Calculated properties

HSE gives Cd_{Zn} (site 6 of 8) in Zn8S5Te3 in No. 156 (substitution level 1/32) an a-axis lattice constant of 4.043 Å, a lattice parameter c of 26.44 Å, an average distance from the dopant site to its 4 nearest neighbors of 2.549 Å and a relative change in volume per atom of 0.746 %.
r2SCAN+D3(BJ) predicts that Y_{Zr} in zirconium ditelluride (ZrTe2) in No. 186 (doped with 12.5% yttrium) has an a-axis lattice constant of 4.025 Å, a lattice parameter c of 13.60 Å, an average distance from the dopant site to its 6 nearest neighbors of 3.005 Å and a relative change in volume per atom of 0.984 %.
r²SCAN gives Ta substituting for Ru in Ca2Ru2O7 in I41/amd (1 in 8) an a-axis lattice constant of 7.209 Å, a lattice parameter c of 10.21 Å, an average distance from the dopant site to its 6 nearest neighbors of 1.980 Å and a relative change in volume per atom of 1.124 %.
r²SCAN predicts that Mo_{Mg} in CaIrO3-type magnesium metagermanate (substitution level 1/6) has an a-axis lattice constant of 2.836 Å, a unit-cell parameter b of 9.548 Å, a lattice parameter c of 7.013 Å, an average distance from the dopant site to its 8 nearest neighbors of 2.325 Å and a relative change in volume per atom of 4.406 %.